First-principles data

Measurements on unstrained LaTaN2O (phase not stated) find an optical gap of 2.0 eV (powder, diffuse reflectance onset). When LaTaN2O (No. 69) (ε_[010] = +2%, uniaxial) is calculated with HSE06@PBE, the computed E_gap is 1.7 eV.
When Ge4S2SeTe (No. 47) is calculated with DFT (PBEsol), the V/N is 21 Å³ per atom.
We ran DFT (PBEsol) on MgZnO2 (No. 12) (ε_[100] = -1.2%, uniaxial) (remark: doubtful) and found that its direction-averaged hole mass mh (harmonic mean) is 0.931 m_0.
When CsRbGe2Br6 (No. 123) (in the unit cell of CsRbSn2Br6) is calculated with PBE+D3(BJ), the computed lowest direct band-gap energy E_dir is 1.034 eV.
We ran PET-OMat-S (machine-learned potential) on TaW2Nb (F-43m) and found that its VRH shear modulus G is 68.30 GPa, its Hill Young's modulus EH is 186.6 GPa, its elastic stiffness c11 is 330.8 GPa, its elastic stiffness c12 is 182.7 GPa, its elastic stiffness c44 is 64.73 GPa and its Voigt-Reuss-Hill Poisson ratio ν_VRH is 0.366.
When C15 Laves phase BaPd2 (Fd-3m) is calculated with DFT (PBE), the bulk modulus K is 72 GPa.
We ran HSE06@PBE on SnSiGe2O8 (No. 12) (C2/m ordering, 33% unlike pairs) and found that its computed E_gap is 3.6 eV.
When SnTiO2S2 (Cmmm) is calculated with DFT (PBEsol), the E_f is -1.4 eV atom⁻¹.
When Li2PbWO6 (P4/m) (on the lattice of Li2GeWO6) is calculated with revPBE, the average electron effective mass is 0.25 m_0.
We ran DFT (PBEsol) on V2GeO (No. 65) (at 16 GPa) and found that its V/N is 11 Å³ per atom.
We ran DFT (PBE) on GaAlAsSb (No. 160) and found that its unit-cell edge length a is 4.246 Å, its lattice parameter c is 20.76 Å, its calculated density is 4.507 g cm⁻³, its average nearest-neighbor distance ⟨dNN⟩ is 2.544 Å, its min. Ga–1NN distance is 2.571 Å and its distance from gallium to the furthest atom in its first coordination sphere is 2.687 Å.
We ran PET-MAD-S 1.6 (machine-learned potential) on Hg5S3Se2 (No. 160) and found that its V/N is 28 Å³ per atom.
When SnGe3Te4 (No. 6) ((001) biaxial strain, ε∥ = -3%, ε⊥ = 0) is calculated with rev-vdW-DF2 (remark: doubtful), the D(E) averaged from about 0.2 eV below to about 0.2 eV above EF is 0.100 states/eV per atom.
When TaNiAl2 (No. 139) is calculated with PET-OMat-S (machine-learned potential), the elastic stiffness c44 is 33.09 GPa, the Voigt-Reuss-Hill Poisson ratio ν_VRH is 0.407, the polycrystalline longitudinal sound velocity is 4.627 km/s, the isotropic aggregate VS is 1.829 km/s and the elastic Debye temperature θD is 251.1 K.
When MnFeCo4Ni2 (No. 156) ((0001)-plane biaxial strain: -2%) is calculated with WC, the computed E_gap is 0.0 eV.
When CdMnBi2 (No. 129) is calculated with MACE-MPA-0 (machine-learned potential) (remark: without LO-TO splitting), the maximum zone-center phonon frequency (no LO-TO splitting) is 137 1/cm.
When IrNi2Cu2Al5 (No. 8) ((001)-plane biaxial strain: +2%) is calculated with PET-OMat-S (machine-learned potential), the V/N is 14 Å³ per atom.
As measured, unstrained CdSe (α, P63mc) has a band gap of 1.74 eV (298 K). We ran DFT-LDA on wurtzite CdSe (P63mc) (+0.5% uniaxial strain along [0001]) and found that its computed E_gap is 0.4 eV.
When InGa3P4 (No. 6) is calculated with SevenNet-0 (machine-learned potential), the V/N is 22 Å³ per atom.
We ran SevenNet-0 (machine-learned potential) on LaYTi2Se6 (No. 225) and found that its V/N is 24 Å³ per atom.
When Hf3ZrO8 (Pm-3m) is calculated with r2SCAN+rVV10, the direction-averaged hole mass mh (harmonic mean) is 0.707 m_0.
When ZrTiO4 (No. 65) (ε_[010] = +2.25%, uniaxial) is calculated with DFT (PBEsol), the distance from titanium to the furthest atom in its first coordination sphere is 2.002 Å and the average transverse strain is -0.214 %.
We ran rigid-ion Morse (force field) on GeSi3O8 (Pmmm) (+2.4% biaxial strain in the (001) plane) and found that its strain-induced change in total energy is 19.69 meV per atom and its mean biaxial stress (tension positive) is 14.61 GPa.
When Sr2Pb2O3S (No. 42) is calculated with r2SCAN+rVV10, the computed E_gap is 0.8 eV.
When Li2Pt5Zn5 (No. 35) is calculated with DFT (PBE), the D(E) averaged from about 0.4 eV below to about 0.4 eV above EF is 0.344 states/eV per atom.
When ZrSiC2 (No. 156) ((0001)-plane biaxial strain: -0.8%) is calculated with DFT-LDA, the computed E_gap is 0.8 eV.
We ran DFT (PBEsol) on Hg3Sb (No. 47) and found that its D(E) averaged from about 0.2 eV below to about 0.2 eV above EF is 0.423 states/eV per atom and its avg. Fermi velocity vF is 9.193 10⁵ m/s.
We ran PET-OMat-S (machine-learned potential) on CoCuAl (Imma) and found that its V/N is 13 Å³ per atom.
Measurements on PbS (Fm-3m) find a formation enthalpy of -100 kJ/mol (298 K). We ran rev-vdW-DF2 on galena (PbS) (No. 225) and found that its E_f is -0.7 eV atom⁻¹.
We ran SevenNet-l3i5 (machine-learned potential) on WPt2Te6 (No. 12) and found that its lowest ω_opt(Γ) (< 0 if imaginary) is 32.57 1/cm.
We ran DFT (PBE) on NaLaHf2O6 (No. 121) (in the unit cell of NaLaTi2O6) and found that its computed E_gap is 4.3 eV.
We ran vdW-DF on SiIn (No. 186) and found that its V/N is 30 Å³ per atom.